crystal	space group	system	theory	remark	surface energy [J/m2]
Pb3CdSnTe5	Cm	(010) surface, 6.7 Å film	HSE06	-	0.3
Rb2PtTe2	Immm	(100) surface, 8.0 Å film	HISS+SOC	doubtful: it includes the strain energy of another functional's geometry	0.8
RuCo2Al3	P4/mmm	(110) surface, 6.1 Å film	HSE12	doubtful: it includes the strain energy of another functional's geometry	2.5
CsGaBiH	P3m1	(11-20) surface, 9.1 Å film	AM05	doubtful: it includes the strain energy of another functional's geometry	0.3
(110) ZnRhSc2 surface	Fm-3m	t_film = 11.5 Å	rMS-RPBEl	doubtful: it includes the strain energy of another functional's geometry	1.3
(10-11) ThNa2As2 surface	P-3m1	t_film = 13.7 Å	HSE06	-	1.4
(11-20) AlCo surface	P3m1	t_film = 5.3 Å	PBEsol	-	1.9
(10-10) CuNiBa6 surface	P-31c	t_film = 13.2 Å	PBEsol	-	0.4
(110) NiTa8 surface	I4/mmm	t_film = 20.2 Å	PBEsol	-	2.8
zinc-blende CdSe	F-43m	(110) surface, 8.6 Å film	PBEsol	-	0.3
(110) FeMnTa2 surface	P4/mmm	t_film = 4.3 Å	r²SCAN	-	2.7
(11-20) Al2In2BAs5 surface	R3m	t_film = 6.0 Å	TM	doubtful: it includes the strain energy of another functional's geometry	0.5